Computed values

ordered Al$_{0.5}$In$_{0.5}$ (P4/mmm, #123) by GGA-PBEsol (remark: doubtful: the cell and its end members may not have kept one structure) → mixing energy relative to In and Al in the I4/mmm structure 167.6 meV per atom